Q: What does r²SCAN give for Fe₆Cr₂MoMn₃ (No. 71) (remark: doubtful)?
A: The net magnetization is 1.43 Bohr magnetons per atom.

Task: estimate the N12 result for Ti₄Ir₂Co₄NiPtAl₄ (No. 121).
Answer: net magnetization 0.18 Bohr magnetons per atom

Q: What does PBEsol give for a (110) thin film of Ti₂CO (approximately 8 Å thick, with V on the outermost Ti sites)?
A: The net magnetization is 0.10 Bohr magnetons per atom.

Task: estimate the rev-vdW-DF2 result for a two-dimensional (2D) nanosheet of MnRhCl₆ (No. 5) (layer count 1).
Answer: net magnetization 0.50 Bohr magnetons per atom

Q: What does LDA give for PuAl₄ (No. 74) (remark: not the ground state)?
A: The net magnetization is 1.09 Bohr magnetons per atom.

Task: estimate the HSE06 result for a (11-20) film of FePt2Au (about 8 Å thick).
Answer: net magnetization 1.03 Bohr magnetons per atom

Q: What does r2SCAN+rVV10 give for the VMnRuCo(110) surface (No. 216) (6.2 Å thick layer) (remark: doubtful)?
A: The net magnetization is 1.05 Bohr magnetons per atom.

Q: What does LDA+U give for the (0001) surface of Pu2O3 (P-3m1) (11.7 Å film)?
A: The net magnetization is 2.00 Bohr magnetons per atom.

Q: What does PBEsol give for a (110) film of NaBa2RuO6 (about 12 Å thick)?
A: The net magnetization is 0.08 Bohr magnetons per atom.

Task: estimate the PBEsol result for the (0001) surface of hexagonal Gd2O3 (P-3m1) (17.5 Å film).
Answer: net magnetization 2.80 Bohr magnetons per atom

Task: estimate the LDA result for Mn₂SnF₆ (No. 162).
Answer: net magnetization 1.11 Bohr magnetons per atom

Q: What does WC give for VCrGe₂O₈ (No. 44)?
A: The net magnetization is 0.25 Bohr magnetons per atom.

Task: estimate the PBEsol result for the Co₃PdNi(001) surface (No. 63) (4.0 Å thick layer).
Answer: net magnetization 1.29 Bohr magnetons per atom

Q: What does HSE06+D3(BJ) give for orthorhombic CuGeO₃ (No. 51)?
A: The net magnetization is 0.20 Bohr magnetons per atom.

Q: What does r2SCAN+rVV10 give for the NiTaO₄(110) surface (No. 109) (11.6 Å thick layer)?
A: The net magnetization is 0.17 Bohr magnetons per atom.

Q: What does PBEsol give for Sr₄Ir₂CoPt (No. 6)?
A: The net magnetization is 0.20 Bohr magnetons per atom.